With hybrid DFT (HSE06), we obtain for Sc₄AsSe₄ (I4/m) a computed band gap of 0.00 eV.

Calculations on Al substituting for Zn in ZrAgZn2 (Fm-3m) (1 in 16) with DFT (r2SCAN) yield a density of electronic states g(E) within roughly 0.4 eV on either side of the Fermi level of 0.409 states/eV per atom.

With DFT (r2SCAN), we obtain for a (001) film of Pd₂Te (about 12 Å thick, with Ag for the outermost Pd) a vacuum work function of 3.91 eV.

Calculations on Cd₂OS (Pnma) with DFT (r2SCAN) yield a computed largest energy gap near the Fermi level of 0.537 eV and a computed energy gap between occupied and unoccupied states of 0.537 eV.

Calculations on the (100) surface of IrPt3 (P4/nmm) (8.2 Å film) with HSEsol (remark: doubtful: it includes the strain energy of another functional's geometry) yield a surface formation energy of 2.67 J/m2.

Calculations on the (110) surface of TaW2Mo8 (C2/m) (8.3 Å film) with DFT (PBEsol) yield a surface formation energy of 3.54 J/m2.

With DFT (r2SCAN), we obtain for PtAuGa₂ (Pmc2₁) a formation energy per atom of -0.48 eV/atom.

Calculations on the (112̄0) Ti₄GaSn surface (P6̄m2) (9.2 Å film) with DFT (r2SCAN) yield a density of electronic states g(E) within roughly 0.2 eV on either side of the Fermi level of 1.084 states/eV per atom.

Calculations on the (001) GdLuO₃ surface (Pnma) (5.6 Å film) with hybrid DFT (HSE06) yield a maximum local spin moment of 6.946 μ_B.

With HSE12s, we obtain for the (010) cementite-type Cr₃C surface (16.5 Å film) a computed band gap of 0.00 eV.

With DFT (r2SCAN), we obtain for a neutral zinc-site vacancy (site 3 of 4) in CdZn₂Se₂Te (Cm) (36-atom cell) an average nearest-neighbor outward relaxation at the defect site of -0.077 Å and a max. displacement of host atoms of 0.176 Å.

Calculations on the (001) RhAs₂ surface (P2₁/c) (5.6 Å film) with vdW-DF-cx (remark: doubtful: it includes the strain energy of another functional's geometry) yield a surface formation energy of 1.33 J/m2.

Calculations on LaYTa2O8 (C2) with MACE-MPA-0+D3(BJ) (machine-learned potential) yield a formation energy per atom of -3.47 eV/atom.

With rev-vdW-DF2, we obtain for copper replacing platinum (site 3 of 3) in RhPt₅ (P4/mmm) (1 in 45) (remark: doubtful: it includes the strain energy of another functional's geometry) a substitution energy of -0.14 eV.

With PBEsol+DMFT, we obtain for La3Co2Ni4 (C2/m) a maximum long-time d-shell magnetic moment in the paramagnetic phase of 0.443 μ_B, a highest instantaneous on-site magnetic moment of the d electrons of 1.503 μ_B and a quasiparticle mass enhancement of 1.582.

With DFT (r2SCAN), we obtain for Ti₃Ir₂CoGa₂Al (Amm2) a magnetic moment per atom of 0.04 μB/atom.

With rev-vdW-DF2, we obtain for Y₁₃PbAs₇Sb₇ (R3) a density of electronic states g(E) within roughly 0.4 eV on either side of the Fermi level of 0.237 states/eV per atom.

With PET-OMAD-S (machine-learned potential), we obtain for RuCuAl4 (P4/nbm) a formation energy per atom of -0.30 eV/atom.

Calculations on niobium replacing titanium (site 1 of 5) in TiAl (P3m1) (1 in 20) with r2SCAN+SOC yield a density of electronic states g(E) within roughly 0.4 eV on either side of the Fermi level of 0.817 states/eV per atom.

With rSCAN, we obtain for Ti₂AlO (P6₃/mmc) a density of electronic states g(E) within roughly 0.4 eV on either side of the Fermi level of 0.582 states/eV per atom.

Calculations on Bi substituting for Sn in SnSb11 (P3m1) (1 in 4) with DFT (r2SCAN) yield a lattice constant a of 4.320 Å, a cell parameter along the c axis of 23.39 Å, a mean dopant–neighbour distance over the 6 closest atoms of 3.224 Å and a volume change per atom of 0.620 %.

Calculations on the (101̄0) Ti₂ZnAl₃ surface (P6₃/mmc) (13.3 Å film) with hybrid DFT (HSE06) (remark: doubtful: it includes the strain energy of another functional's geometry) yield a surface formation energy of 1.76 J/m2.

Calculations on ordered CuHg₂AlTe₀.₅Se₃.₅ (Pm) with DFT (PBEsol) yield a formation energy per atom of -0.35 eV/atom.

Calculations on a neutral germanium-site vacancy (site 2 of 2) in Si₄C₃Ge (Pm) (32-atom cell) with DFT (PBEsol) yield a density of electronic states g(E) within roughly 0.4 eV on either side of the Fermi level of 0.138 states/eV per atom.